Relaxed structures from a DFT study of C on B's site next to Mg on B's site in BN (P63/mmc); at the measured lattice

They can include metastable forms, forms that only their symmetry keeps from distorting, and reference structures, such as a clean host or a free molecule. Many lattices were held, and may come from another functional. Learned potentials proposed many of the starting structures, and made any amorphous part.

A supercell with the defect (82 B, 1 C, 1 Mg and 84 N atoms, charge -1, net moment 1 μB), relaxed in HSE06:
168
Lattice="-8.764 6.5056 -6.661 -8.764 6.5056 6.661 8.764 6.5056 -6.661" pbc="T T T"
N 0.004 11.591 -11.664
B -1.242 12.325 -11.643
N -1.233 13.762 -11.644
B 1.247 9.394 -8.356
B 3.755 9.391 -8.378
N 2.503 10.118 -8.398
B -0.005 11.563 -8.364
B -6.259 9.393 -8.339
B -3.757 9.392 -8.335
B -1.255 9.395 -8.33
N -5.008 10.118 -8.323
N -2.504 10.118 -8.321
N -0.001 10.119 -8.347
B -5.007 11.562 -8.316
B -2.506 11.563 -8.324
N -6.26 12.286 -8.31
N -3.756 12.286 -8.312
N -1.253 12.287 -8.339
B -6.259 13.733 -8.317
B -3.757 13.733 -8.32
B -1.254 13.733 -8.341
N -5.008 14.455 -8.319
N -2.504 14.454 -8.323
B -5.008 15.903 -8.341
N -6.26 16.624 -8.339
N -6.262 5.089 -5.017
N -3.764 5.087 -5.007
N -1.265 5.089 -4.985
N 6.27 5.114 -4.951
B -7.514 5.811 -5.016
B -5.013 5.809 -5.023
B -2.512 5.809 -5
B -0.015 5.817 -4.962
N -7.509 7.258 -5.017
N -5.014 7.254 -5.016
N -2.519 7.253 -4.992
B -8.758 7.988 -4.998
B -6.262 7.979 -5.019
B -3.765 7.978 -5.005
B -1.27 7.979 -4.962
B 3.761 8.023 -4.951
N -8.749 9.436 -4.99
N -6.259 9.423 -5.014
N -3.77 9.422 -4.998
N 3.762 9.459 -4.971
B -5.014 10.148 -5.007
B -2.522 10.148 -4.972
B 2.449 10.146 -5.012
B -7.504 10.152 -5.003
N -7.503 11.595 -4.998
N -5.016 11.593 -5.002
N -2.534 11.593 -4.968
B -8.745 12.328 -4.967
B -6.26 12.32 -5.002
B -3.771 12.319 -4.99
B -1.283 12.319 -4.957
N -8.751 13.771 -4.97
N -6.259 13.765 -5
N -3.764 13.765 -4.996
N -1.265 13.769 -4.99
B -10.024 14.476 -4.972
B -7.511 14.489 -4.993
B -5.011 14.487 -5.005
B -2.508 14.487 -4.998
N -10.016 15.931 -4.978
N -7.51 15.934 -5.006
N -5.012 15.932 -5.012
B -8.768 16.649 -4.998
B -6.263 16.654 -5.016
N 1.242 5.117 -4.947
N 3.759 5.117 -4.935
B 2.504 5.837 -4.942
B 5.011 5.838 -4.944
N -0.025 7.252 -4.947
N 2.502 7.277 -4.944
N 5.013 7.275 -4.95
B 1.231 7.972 -4.918
B 6.278 7.981 -4.947
N -1.282 9.42 -4.946
N 1.205 9.393 -4.887
B -0.028 10.146 -4.919
B -10.003 10.159 -4.943
N -9.985 11.618 -4.924
N -0.063 11.592 -4.928
N -6.262 7.954 -1.755
B -2.498 2.886 -1.694
B 0.003 2.888 -1.672
N -3.755 3.61 -1.734
N -1.252 3.613 -1.679
N 1.252 3.613 -1.662
B -6.281 5.05 -1.731
B -3.737 5.047 -1.733
B -1.245 5.057 -1.68
B 1.255 5.057 -1.657
N -7.515 5.783 -1.749
N -2.502 5.782 -1.71
N 0.001 5.782 -1.66
B -7.516 7.232 -1.731
B -2.5 7.233 -1.707
B 0.002 7.229 -1.662
B -5.009 7.252 -1.73
N -8.765 7.951 -1.702
N -3.754 7.954 -1.739
N -1.252 7.951 -1.676
N 1.252 7.95 -1.655
B -11.271 9.396 -1.672
B -8.767 9.398 -1.681
B -6.262 9.402 -1.705
B -3.755 9.403 -1.693
B -1.25 9.399 -1.667
B 1.254 9.398 -1.672
N -12.52 10.117 -1.673
N -10.016 10.119 -1.665
N -7.513 10.121 -1.681
N -5.008 10.121 -1.685
N -2.504 10.121 -1.669
N 0 10.12 -1.662
B -15.021 11.566 -1.699
B -12.522 11.565 -1.694
B -10.02 11.565 -1.661
B -7.514 11.567 -1.661
B -5.008 11.567 -1.662
B -2.503 11.567 -1.659
B 0.003 11.566 -1.675
N -13.772 12.287 -1.685
N -11.268 12.287 -1.659
N -8.764 12.288 -1.654
N -6.26 12.289 -1.659
N -3.756 12.289 -1.658
N -1.252 12.288 -1.661
B -13.772 13.729 -1.699
B -11.27 13.731 -1.674
B -8.766 13.733 -1.66
B -6.261 13.734 -1.666
B -3.755 13.733 -1.668
B -1.249 13.732 -1.67
N -15.024 14.455 -1.688
N -12.52 14.454 -1.68
N -10.016 14.456 -1.662
N -7.512 14.457 -1.67
N -5.008 14.457 -1.683
N -2.503 14.455 -1.675
N -5.006 5.782 -1.647
Mg -4.912 5.734 0.584
N -5.001 7.457 1.345
N -6.426 5 1.428
B -7.554 5.788 1.58
N -7.521 7.269 1.564
B -8.758 7.981 1.642
B -6.247 8.033 1.551
B -3.765 8.018 1.609
B -12.525 10.147 1.649
B -3.696 3.674 1.744
N -2.487 7.223 1.693
N -11.277 9.428 1.655
N -8.772 9.438 1.674
N -6.277 9.482 1.73
B -10.021 10.148 1.667
B -7.521 10.178 1.713
B -5.003 10.173 1.736
B -2.495 10.177 1.726
N -2.462 2.895 1.751
N -3.563 5.066 1.771
C -2.451 5.799 1.807
N -3.729 9.473 1.756
N -7.512 5.782 4.975
B -7.51 7.226 4.97
N -8.764 7.95 4.986
